DFT results

rev-vdW-DF2//r2SCAN+rVV10 gives the reaction Ru(tmm)(CO)3 → Ru(tmm)(CO)2* + CO (Ru(tmm)(CO)3 = tricarbonyl(trimethylenemethane)ruthenium) at a full inhibitor layer of aniline (bound by aniline → C6H6N* + H*; 1.4 per nm²), less one molecule per cell, on dried amorphous SiO₂ with 1.4 × 10¹⁴ free OH/cm² and strained, exposed surface Si (cell footprint 1.45 nm²) (remark: not checked against measurements; an unconfirmed saddle; one patch of a glass that a learned potential made; the slab has a lower form) a saddle-point energy relative to the isolated reactants of 1.21 eV, an activation barrier from the adsorbed state of 1.77 eV and an ETS(inhibited) − ETS(uninhibited), each at its best site of -0.08 eV.

PBE0-D3(BJ)//ωB97X-D3(BJ) predicts that electron-impact cracking of SbCl₂I gas to SbClI⁺ + Cl + 2e⁻ (remark: not checked against measurements) has an Eth (thermochemical, 0 K) of 11.31 eV.

LAK on r2SCAN geometries predicts that an O atom (bonded to 3 Ga; 3.76 Å from the defect) at an O vacancy holding two H (charge 0; as two H on metals; the missing O was bonded to 1 In and 2 Ga; nearest metals Ga at 1.8 Å, In at 2.1 Å, Ga at 2.5 Å, Zn at 3.3 Å and Ga at 3.4 Å) in amorphous mixed oxide of indium, gallium and zinc in the atomic proportions 2:3:1 (remark: such values missed their lab check; a learned potential made the glass) has a ¹⁷O C_Q of 4.50 MHz.

r2SCAN+rVV10 predicts that a 4-atom Ru cluster on Ru(0001) (lowest heaped or upright form) has a smallest Ru-Ru separation within the cluster of 2.36 angstrom, a closest contact with a surface Ru atom of 2.39 angstrom, a net atomic charge summed over the cluster, Bader method of -0.01 e, a sum of the Hirshfeld spin moments of the cluster atoms of 3.7 Bohr magnetons and an adhesion energy relative to the free cluster frozen in its supported geometry (positive = bound) of 12.70 eV.

r²SCAN gives Ta at the Σ5 (210)[001] symmetric tilt grain boundary of Ir (fcc) (solute coverage of 1.21 nm⁻²) (remark: this method missed its lab check) a min. E_seg, E(most stable segregation site) − E(most stable site in bulk Ir) of -0.18 eV.

r2SCAN+rVV10 predicts that initially bare Al(111), after adsorbing 10.9 N per nm² (0.83 nm² cell) (remark: a rebuilt layer, which a real surface needn't reach) has a Q_Bader (mean) of added N bound to 3 Al of -2.44 e and a d_N-Al (avg.), added N bound to 3 Al of 1.795 angstrom.

rev-vdW-DF2 gives Cu in place of one Si atom 4.5 Å below the Si-terminated IrSi(011) surface (axes b < a < c) (remark: this method missed its lab check on pure metals) a substitutional energy of Cu at the Si site (μ_Cu and μ_Si from the pure solids) of 2.54 eV.

r2SCAN-D4//PBE0-D3(BJ) predicts that the gas-phase reaction Ga(nPr)Cl2 → GaCl2 + nPr (remark: not checked against measurements) has a bond dissociation enthalpy (BDE) at 298 K of 276.7 kJ mol⁻¹.

DD-PBE0 on HSE06 geometries gives Ti_{Si} in beta-Si₃N₄ (P6₃/m, hexagonal) (charge -2, spin 1, about Cs symmetry, nucleus: N with 3 Si at 1.72 to 1.76 Å, 3.25 Å from the atom with the most spin) a ¹⁴N isotropic hyperfine coupling constant of 4.64 MHz, a dipolar hyperfine coupling T of ¹⁴N (A∥ = A_iso + 2T) of 0.37 MHz, a quadrupolar coupling constant CQ for nitrogen-14 of -2.30 MHz and a site spin magnetisation (Voronoi-cell integration) of 0.023 electrons.

a collision-limit estimate on PBE0-D3(BJ) gives the gas-phase reaction SnCl4(OH2) → SnCl4 + H2O (remark: not checked against measurements; at the collision or kT/h limit) a common logarithm of an upper bound on the high-pressure-limit rate constant in s⁻¹ at 200 °C of 13.0.

r²SCAN gives a Zn atom (with a share of the trapped electrons; neighbours O at 1.95, 1.97 and 2.01 Å; nearest metal Ga at 2.56 Å; 1.66 Å from the defect) at an O vacancy (charge 0; the missing O was bonded to 1 In, 1 Ga and 2 Zn; nearest metals Zn at 1.7 Å, Zn at 1.7 Å, Ga at 1.7 Å, In at 2.4 Å and In at 3.4 Å) in amorphous phase of InGaZnO₄ (270 K/ps quench) (remark: such values missed their lab check; a learned potential made the glass; includes a lasting rearrangement of the glass) a ⁶⁷Zn C_Q of -9.9 MHz and a ηQ of 0.49.

PBE0-D3(BJ)//ωB97X-D3(BJ) predicts that gaseous CuI (name: copper monoiodide) (remark: not checked against measurements; includes a large, rough spin-orbit shift) has an adiabatic IE of 8.80 eV.

PW6B95-D3(BJ)//ωB97X-D3(BJ) gives the gas-phase reaction CH3C(O)OH + Si(OH)3(Si(OH)3) → SiH(OH)3 + Si(OH)3(OC(O)(CH3)) (second reactant: a molecular model of an oxygen vacancy, which is an Si-Si bond; surface modeled: silica) (remark: not checked against measurements) a heat of reaction ΔH at 298 K of -130.3 kJ mol⁻¹.

LAK on r2SCAN geometries predicts that an O atom (bonded to 3 In and 1 Zn; 2.80 Å from the defect) at an O vacancy holding one H (charge +1; as H on metal; the missing O was bonded to 4 In; nearest metals In at 1.9 Å, In at 2.2 Å, In at 2.5 Å, Zn at 2.9 Å and In at 2.9 Å) in amorphous In-Zn-O with In:Zn = 1:2 (remark: such values missed their lab check; a learned potential made the glass) has a ¹⁷O C_Q of -3.26 MHz.

r²SCAN gives an O atom (bonded to 2 In and 2 Zn; 3.36 Å from the defect) at an O vacancy (charge +2; the missing O was bonded to 1 Ga and 2 Zn; nearest metals Zn at 2.4 Å, Zn at 2.5 Å, Ga at 3.0 Å, Zn at 3.6 Å and Zn at 3.6 Å) in amorphous mixed oxide of indium, gallium and zinc in the atomic proportions 1:1:2 (remark: not checked against measurements; a learned potential made the glass; without the cell's charged background, about 0.2 eV higher per unit of positive charge; with the core hole its sign may differ) an O 1s binding energy shift in the initial-state approximation, relative to the O mean in the pristine film of -0.42 eV and an initial-state oxygen 1s core-electron binding energy minus that of the same atom without the defect of 0.14 eV.

HSE06-D3(BJ)//r2SCAN+rVV10 predicts that the etch step (*Ge)(*GeH)(*Si)Si(OH) + HCl(g) → (*Ge)(*GeH)SiCl(OH) + *SiH (HCl breaking the Si-Si back bond) on Si₀.₅Ge₀.₅(100) with each Si–Ge dimer capped by OH at Si and H at Ge, alternating sides along the row (Si site, nearest neighbors before the step: O 1.66 Å, Si 2.36 Å, Ge 2.40 Å, Ge 2.47 Å, bond broken: 2.36 Å, cell area: 1.22 nm²) (remark: not checked against measurements; one random arrangement of the alloy) has a pre-reaction adsorption energy (negative = favorable) of -0.50 eV and an energy of the product state with respect to the non-interacting reactants of -0.54 eV.